compound; space group; case; theory; V(host + one Ge atom) − V(host) [Å3]; change in total magnetic moment of the cell on adding one Ge atom [Bohr magnetons]
Ge2AsTe6; C2/c; native germanium interstitial; r2SCAN+rVV10; 61.4; 0.00